Calculated properties

hydroxylated α-cristobalite SiO₂(101) (single silanols, 4.9 OH/nm²), band of the O-H stretch of OH bonded to Si (one mode per cell) at the reacting site after the step O-H* + SiMe3(OMe) → O-SiMe2(OMe)* + CH4, supercell cross-section 1.6 nm² / PBEsol (remark: not checked against measurements; the product may have lower forms; rough, from few k-points) / infrared intensity (per cell, summed over both in-plane directions): 400 km/mol
hydroxylated m-ZrO₂(1̄11) surface at a bridging OH coverage of 4.5 nm⁻², band of the Zr-O stretch of O bonded to Hf and Zr (mixed with the antisymmetric Zr-O stretch of O bonded to Hf and three Zr; one mode per cell) at the reacting site after the step O-HfCl3* + H2O → O-HfCl2(OH)* + HCl (earlier: HfCl4 binds at O-H and loses Cl as HCl), supercell cross-section 1.3 nm² / r2SCAN+rVV10 (remark: not checked against measurements; the product may have lower forms; less sure, as it couples to atoms that were held) / infrared intensity (per cell, field normal to the surface): 14 km/mol
β-Si₃N₄(0001) with NH₂ and NH coverages of 6.0 and 6.0 nm⁻², band of the twist of NH2 bonded to Hf and Si (mixed with the wag of NH2 bonded to Hf and Si; 2 modes per cell) at the reacting site before the step N-HfCl3* + N2H4 → N-HfCl2(NHNH2)* + HCl (earlier: HfCl4 binds at N-H and loses Cl as HCl), supercell cross-section 1.5 nm² / r2SCAN+rVV10 (remark: not checked against measurements) / infrared intensity (per cell, field normal to the surface): 16 km/mol
bare Ru(0001) surface, band of the bend of NH bonded to three Ru (mixed with the in-plane vibration of H bonded to three Ru; 2 modes per cell) at the reacting site after the step NH2* → NH* + H* (earlier: NH2 is adsorbed alone), supercell cross-section 1.0 nm² / PBEsol (remark: not checked against measurements; the product may have lower forms) / infrared intensity (per cell, field normal to the surface): 0.0 km/mol
p(2×2) buckled-dimer reconstruction of clean Si(100), band of the antisymmetric C-H stretch of CH3 bonded to N (the higher in wavenumber of 2 such; 9 modes per cell) at the reacting site after the step HfCp(NMe2)3 → Hf(C5H5)(NMe2)2* + NMe2*, supercell cross-section 1.2 nm² / rev-vdW-DF2 (remark: not checked against measurements; the product may have lower forms) / infrared intensity (per cell, field normal to the surface): 27 km/mol
hydroxylated m-HfO₂(1̄11) surface (OH coverage: 2.3 nm⁻² terminal, 2.3 nm⁻² bridging), band of the bend of OH bonded to two Hf (the lower in wavenumber of 2 such; 2 modes per cell) at the reacting site before the step O-H* + SiCl4 → O-SiCl3* + HCl, supercell cross-section 1.3 nm² / r2SCAN+rVV10 (remark: not checked against measurements) / infrared intensity (per cell, field normal to the surface): 58 km/mol
amorphous InGaZnO4 with 6.9 OH per nm², band of the rock of CH3 bonded to Ga (the higher in wavenumber of 2 such; 2 modes per cell) at the reacting site before the step O-GaMe2* + H2O → O-GaMe(OH)* + CH4 (earlier: GaMe3 binds at O-H and loses Me as CH4), 1.2 nm² cell / r2SCAN+rVV10 (remark: not checked against measurements; one small patch, and a learned potential made the glass) / infrared intensity (per cell, field normal to the surface): 25 km/mol
hydrogen-terminated germanium (111) with one hydrogen atom on every surface atom, band of the skeletal bend at Mo bonded to Cl, Ge and two O (one mode per cell) at the reacting site after the step Ge-H* + MoO2Cl2 → Ge-MoO2Cl* + HCl, supercell cross-section 1.2 nm² / r2SCAN+rVV10 (remark: not checked against measurements; the product may have lower forms) / infrared intensity (per cell, field normal to the surface): 1.5 km/mol
bare Al(111) surface, band of the antisymmetric N-C stretch of CH3 bonded to N (one mode per cell) at the reacting site after the step SiMe3(NMe2) → SiMe3* + NMe2*, supercell cross-section 1.1 nm² / PBEsol (remark: not checked against measurements; the product may have lower forms) / infrared intensity (per cell, field normal to the surface): 0.0 km/mol
bare Ir(111) surface, band of the symmetric Co-C stretch of CH bonded to two C and Co (one mode per cell) at the reacting site after the step CoCp(CO)2 → Co(C5H5)(CO)* + CO*, supercell cross-section 1.0 nm² / r2SCAN+rVV10 (remark: not checked against measurements; the product may have lower forms) / infrared intensity (per cell, field normal to the surface): 1.1 km/mol
bare Mo(110), band of the bend of SiH bonded to three Mo (the lower in wavenumber of 2 such; one mode per cell) at the reacting site after the step SiH4 → SiH3* + H*, 1.1 nm² cell / PBEsol (remark: not checked against measurements; the product may have lower forms) / infrared intensity (per cell, field normal to the surface): 1.4 km/mol
bare Ag(111), band of the antisymmetric C-H stretch of CH3 bonded to N (4 modes per cell) at the reacting site after the step SiMe3(NMe2) → SiMe3* + NMe2*, 1.2 nm² cell / rev-vdW-DF2 (remark: not checked against measurements; the product may have lower forms) / infrared intensity (per cell, field normal to the surface): 39 km/mol
hydroxylated α-Al₂O₃(0001) surface with 15.3 bridging OH groups per nm², band of the O-H stretch of weakly hydrogen-bonded OH bonded to two Al (the lower in wavenumber of 2 such; one mode per cell) at the reacting site before the step O-SiMe3* + AlMe3 → O-AlMe2* + SiMe4 (earlier: SiMe3(NMe2) binds at O-H and loses NMe2 as HNMe2), supercell cross-section 1.4 nm² / PBEsol (remark: not checked against measurements; rough, from few k-points) / infrared intensity (per cell, summed over both in-plane directions): 47 km/mol